Computed values

Ni2SnSb (Pmmn), (001) surface, 13.5 Å film by HSE06 hybrid DFT -> theoretical band gap 0.00 eV
Ca3MgS4 (Cmmm, #65) by DFT-LDA -> theoretical band gap 2.14 eV
Cs2AgNbS4 (Fddd, #70) by HISS+SOC -> theoretical band gap 3.59 eV
HfNb5B4 (P4/m) by HSE06 hybrid DFT -> theoretical band gap 0.00 eV
Cd2HgS3 (Imm2, #44) by optB88-vdW -> theoretical band gap 0.53 eV
(11-20)-oriented V6Mo surface (R-3, #148), 5.6-Å-thick slab by r2SCAN meta-GGA -> theoretical band gap 0.00 eV
ordered Si4Sn1.5Ge1.5C (C2, #5) by DFT (PBEsol) -> theoretical band gap 0.00 eV
(10-10)-oriented tin arsenide surface (P6_3/mmc, #194), 3.4-Å-thick slab by r2SCAN meta-GGA -> theoretical band gap 0.00 eV
(001)-oriented VAu8 surface (I4/mmm, #139), 8.0-Å-thick slab by HSE12s (remark: not the ground state) -> theoretical band gap 0.00 eV
(11-20)-oriented ordered Ba0.5Ca0.5S surface (P6_3/mmc, #194), 10.4-Å-thick slab by MGGAC -> theoretical band gap 2.83 eV
(100)-oriented V5Pd surface (C2/m, #12), 13.3-Å-thick slab by HISS -> theoretical band gap 0.00 eV
Pt4Ni5 (I4/mmm, #139) by HSE06 hybrid DFT -> theoretical band gap 0.00 eV
AgCl (R3m), (11-20) surface, 8.4 Å film by HISS -> theoretical band gap 3.73 eV [measured: bulk AgCl (Fm-3m): band gap 3.2 eV (298 K)]
CaCoF4 (I4_1/a, #88) by PBEsol+U -> theoretical band gap 3.11 eV
CuGaGe3 (P3_121, #152) by HSE06 hybrid DFT -> theoretical band gap 0.00 eV
AgCdHgAlS4 (Ama2, #40) by DFT-LDA -> theoretical band gap 0.58 eV
Ti2CoPd (P4/mmm) by r2SCAN meta-GGA -> theoretical band gap 0.00 eV
BaPtPdAl2 (Cmme), (110) surface, 4.5 Å film by HSE06 hybrid DFT -> theoretical band gap 0.00 eV
RbCuTe3 (C2/c, #15) by DFT-LDA -> theoretical band gap 0.00 eV
(010)-oriented YIr2B2 surface (Fddd, #70), 6.9-Å-thick slab by HSE12 -> theoretical band gap 0.00 eV
MgY2S3 (I4/mmm) by vdW-DF3-opt2 -> theoretical band gap 0.00 eV
InGa4P4Sb (Imm2) by DFT-LDA -> theoretical band gap 0.00 eV
Mg3Y3Au2Ag (P-62m, #189) by DFT (PBEsol) -> theoretical band gap 0.00 eV
(10-10)-oriented CsK2At3 surface (P-3m1, #164), 9.0-Å-thick slab by HSE06 hybrid DFT -> theoretical band gap 3.11 eV